Simulation summary

Task: estimate the LDA result for TaMo3C4 (Pm-3m) (remark: doubtful: the cell and its end members may not have kept one structure).
Answer: excess enthalpy over a mechanical mixture of Fm-3m TaC and Fm-3m MoC 4.911 meV per atom